Calculated properties

orthorhombic MoN3W2 (Amm2, No. 38), under biaxial strain of -1.5% in the (010) plane by MACE-MPA-0 (machine-learned potential) → strain energy Es 12.00 meV/atom, ⟨σ∥⟩ (tension positive) -13.20 GPa
tetragonal Fe2NiPd (P4/mmm, No. 123), under biaxial strain of +1.5% in the (001) plane by MACE-MPA-0 (machine-learned potential) → strain energy Es 3.332 meV/atom, ⟨σ∥⟩ (tension positive) 2.714 GPa
rhombohedral AlGa2InO6 (R3, No. 146), under biaxial strain of -1% in the (0001) plane by GGA-PBE → strain energy Es 3.017 meV/atom, ⟨σ∥⟩ (tension positive) -4.373 GPa
tetragonal PSn2 (I41/amd, No. 141), under biaxial strain of +0.75% in the (001) plane by PET-MAD-S 1.6 (machine-learned potential) → strain energy Es 0.789 meV/atom, ⟨σ∥⟩ (tension positive) 0.706 GPa
orthorhombic Ba2Bi2Zn (Ibam, No. 72), +3% biaxial strain in (010), no Poisson relaxation by GGA-PBE → strain energy Es 13.54 meV/atom, ⟨σ∥⟩ (tension positive) 1.732 GPa
La3Ti2AlO9 (P4/mmm), -1% biaxial strain in the (100) plane by PET-MAD-S 1.6 (machine-learned potential) → strain energy Es 2.855 meV/atom, ⟨σ∥⟩ (tension positive) -3.939 GPa
Sn3S5Se (P3m1), -2.25% biaxial strain in the (0001) plane by DFT-LDA → strain energy Es 11.00 meV/atom, ⟨σ∥⟩ (tension positive) -3.705 GPa
YSeH (P-6m2), +0.5% biaxial strain in the (0001) plane by PET-OMat-S (machine-learned potential) → strain energy Es 0.551 meV/atom, ⟨σ∥⟩ (tension positive) 1.061 GPa
trigonal Al2O6ScY (P-3m1, No. 164), under biaxial strain of -0.5% in the (10-10) plane by PET-OMat-S (machine-learned potential) → strain energy Es 0.492 meV/atom, ⟨σ∥⟩ (tension positive) -1.415 GPa
rutile MgF2 (P42/mnm), -2.4% biaxial strain in the (001) plane by GGA-PBEsol → strain energy Es 7.489 meV/atom, ⟨σ∥⟩ (tension positive) -4.691 GPa
orthorhombic GeSc (Cmcm, No. 63), under biaxial strain of +1% in the (100) plane by MACE-MPA-0 (machine-learned potential) → strain energy Es 2.047 meV/atom, ⟨σ∥⟩ (tension positive) 1.679 GPa
monoclinic AlMo4W3 (P2, No. 3), shear strain of +2.4% between the [010] and [100] directions by PET-MAD-S 1.6 (machine-learned potential) → strain energy Es 2.790 meV/atom, shearing stress (τ) 2.417 GPa